Q: What does PBEsol ΔSCF on r2SCAN+rVV10 geometries give for an N atom (in Cl3H5HfN3Ti; bonded to H, Ti and Hf) of the adsorbed product of the step Hf-N-H* + TiCl4 → Hf-N-TiCl3* + HCl (earlier: HfCl4 binds at N-H and loses Cl as HCl, then NH3 replaces the grafted group's Cl with NH2, releasing HCl (three times)) on β-Si$_{3}$N$_{4}$ (0001) facet functionalized with NH$_{2}$ at 6.0/nm² and NH at 6.0/nm² (θ = 0.67 nm⁻²) (remark: its lab check passed, but had no case like this; the product may have lower forms)?
A: The binding energy E$_{b}$ of the nitrogen 1s level with respect to the vacuum level of the surface without adsorbates (calibrated to one measured line) is 400.19 eV and the N 1s BE shift from the substrate signal is -0.36 eV.

Q: What does LAK on r2SCAN geometries give for a Zn atom (bonded to 6 O; 3.62 Å from the defect) at an O vacancy holding one H (charge -1; as H on metal; the missing O was bonded to 1 In and 2 Ga; nearest metals Ga at 1.9 Å, Ga at 2.0 Å, In at 2.3 Å, In at 3.0 Å and Zn at 3.5 Å) in amorphous oxide with a metal composition of In:Ga:Zn = 2:1:1 (remark: such values missed their lab check; a learned potential made the glass; it may ionize in a larger cell; metals trap two of the electrons, and in HSE06 such forms are almost never as stable as charge +1)?
A: The ⁶⁷Zn NMR quadrupolar coupling parameter C_Q is 9.1 MHz.

Task: estimate the HSE06 hybrid DFT result for the complex formed by substitutional F on the O site and a H interstitial defect in cubic Y$_{2}$O$_{3}$ (charge -1, spin 1/2, about C1 symmetry, nucleus: O with 4 Y at 2.22 to 2.28 Å, 4.02 Å from the atom with the most spin).
Answer: ¹⁷O isotropic hyperfine coupling constant -15.3 MHz, ¹⁷O anisotropic hfi parameter (A∥ − a)/2 -3.49 MHz, ¹⁷O NQCC -0.83 MHz, electric field gradient asymmetry parameter 0.86, N↑ − N↓ in the atom's Voronoi cell 0.065 electrons and net s-electron spin within the atom's projector augmented-wave sphere 0.002 electrons

Q: What does ωB97X-D3(BJ) give for the reactant complex of the gas-phase protolysis Al(CH3CH(CH3)O)(CH3)2 + CH3OH → Al(CH3O)(CH3)2 + CH3CH(CH3)OH (S = 0)?
A: The S − S(separated reactants) at 298 K and 1 bar is -175.1 J/(mol K) and the net charge of the first reactant fragment from Hirshfeld population analysis is -0.26 e.

Task: estimate the r2SCAN+rVV10 result for a free-standing (111) film of 6 cation layers cut from cubic (fluorite, Fm-3m) CeO2 (1×2 cell, bare, doped with 2 Y for Ce and 1 O vacancy per 102 Å² cell, dopants in the outermost cation layer) (remark: not checked against measurements).
Answer: average effective coordination number of Y 5.85, average nearest-neighbor bond length of Y 2.277 Å, average Bader charge of Y 2.21 e, closest Y···Y contact distance 4.19 Å, distance from the O vacancy to the nearest Y atom 2.57 Å and mean Δ(bond vector) far from dopants 0.00 Å

Task: estimate the LC-ωPBE-D3(BJ)/SMD//B3LYP-D4 with no outer waters result for the aqueous conversion of [Co(C3H4N2)2(OH)(H2O)2]⁺ (trigonal bipyramidal, quartet, ligand bound by 2 ring N, protonated at ring N ×2) to [Co(C3H4N2)2(OH)(H2O)]⁺ (tetrahedral, quartet, ligand bound by 2 ring N, protonated at ring N ×2) (balanced by liquid water; ligand, in any protonation state: imidazole) (remark: not checked against measurements).
Answer: standard Gibbs free energy change at 25 °C -14.3 kJ/mol

Task: estimate the optB86b-vdW on r2SCAN geometries result for substitutional Ga on the Si site in hexagonal TaSi$_{2}$ in P6$_{2}$22 (chemical potentials bounded by the elemental phases or spontaneous vacancy formation, competing compounds not considered) (remark: not checked against measurements).
Answer: solution energy of Ga under Ta-rich conditions, relative to bulk Ga -0.35 eV and solution energy of Ga under Si-rich conditions, relative to bulk Ga 0.33 eV

Q: What does HSE06 hybrid DFT give for the complex formed by substitutional N on the O site and substitutional Si on the Zr site in monoclinic ZrO$_{2}$ in P2$_{1}$/c (charge +2, spin 1/2, on the O site with 3 Zr at a mean 2.09 Å, about C1 symmetry, nucleus: O with 1 Si at 1.71 Å and 2 Zr at 2.16 to 2.21 Å, 2.38 Å from the atom with the most spin)?
A: The PAW-sphere p spin population of the atom is 0.031 electrons.

Task: estimate the r2SCAN+rVV10 result for adsorbed SiHCl$_{3}$ on bare Al(111) (adsorbed without dissociation, 0.91/nm²) (remark: this method missed its lab check; partly dissociated, with a bond stretched by over 18%; at best metastable, as a reacted form is lower in r2SCAN+rVV10).
Answer: energy of adsorption, negative when adsorption is favorable -0.69 eV

Task: estimate the LAK on r2SCAN geometries result for an O atom (bonded to 3 In and 1 Ga; 2.81 Å from the defect) at an O vacancy holding one H (charge +1; as H on metal; the missing O was bonded to 4 In; nearest metals In at 2.1 Å, In at 2.2 Å, In at 2.6 Å, In at 2.6 Å and In at 3.7 Å) in amorphous In-Ga-Zn oxide (In:Ga:Zn = 3:1:1) (remark: such values missed their lab check; a learned potential made the glass).
Answer: ¹⁷O quadrupole coupling C_Q (eQV_zz/h) -2.76 MHz

Q: What does RPBE//rev-vdW-DF2 give for cyclo[CH$_{2}$CH$_{2}$CH$_{2}$CH$_{2}$CH]/θ-CuAl$_{2}$(101), Al/Cu termination (remark: the same calculation in rev-vdW-DF2 missed its lab check)?
A: The formation energy referenced to gas-phase CH$_{4}$ and H$_{2}$ is 4.96 eV.

Task: estimate the r2SCAN meta-GGA result for cubic KTaO$_{3}$ in Pm$\bar{3}$m (cubic perovskite, uniaxial tension along [110], lateral stresses relaxed) (remark: run without spin, though a magnetic state lies lower at the highest stress; past the first instability in r2SCAN).
Answer: true tensile stress σ at ε = 1% 3.01 GPa, true tensile stress σ at ε = 2.5% 7.42 GPa, true tensile stress σ at ε = 5% 14.5 GPa, true tensile stress σ at ε = 7.5% 21.2 GPa, true tensile stress σ at ε = 10% 27.5 GPa and true tensile stress σ at ε = 12.5% 33.4 GPa

Q: What does LAK on r2SCAN geometries give for an In atom (bonded to 5 O at 2.04 to 2.30 Å) in amorphous oxide with a metal composition of In:Ga:Zn = 1:1:4 (quenched structure 5, no defects) (remark: such values missed their lab check, which had only other elements; a learned potential made the glass)?
A: The nuclear quadrupole interaction constant C_Q(¹¹⁵In) is -79 MHz.

Task: estimate the DD-r2SCAN result for the complex formed by substitutional Zn on the Cu site and a missing Cu atom in cuprite (Cu$_{2}$O) (minimum-energy configuration at every charge state) (remark: not checked against measurements).
Answer: algebraically smallest eigenvalue of P$_{ij}$, the elastic dipole tensor, in the 0 charge state (positive if the crystal expands) -18.0 eV, second-largest principal component of the elastic dipole tensor for charge state 0 (positive if the defect expands the lattice) -13.6 eV and largest principal value of the elastic dipole tensor in charge state 0 (positive for lattice expansion) -13.0 eV

Q: What does DFT (PBEsol) give for phosphorus substituted on an Mo site at the coincidence interface of tetragonal MoSi$_{2}$(110) with ruthenium(0001) (one solute atom per 1.24 nm², with Ru strained 1.6% and 1.3% to fit a 7:19 surface-cell match at 4.2° rotation) (remark: the same calculation in r2SCAN missed its lab check; an idealized interface, with no sites tried inside the Ru; the conductor would break within itself first)?
A: The Rice-Wang change in work of separation per solute atom, solute on the Ru fracture surface (negative if embrittling) is -2.75 eV.

Task: estimate the optB86b-vdW on r2SCAN geometries result for vacancy-mediated migration of Ag in cubic W in Pm$\bar{3}$n (W-site substitutional–vacancy pair, vacancy also on the W site) (remark: the same calculation in r2SCAN missed its lab check on differences between solutes).
Answer: E$_{a}$ for diffusion, equilibrium c$_{v}$ 6.22 eV and diffusion activation energy at constant vacancy concentration 2.61 eV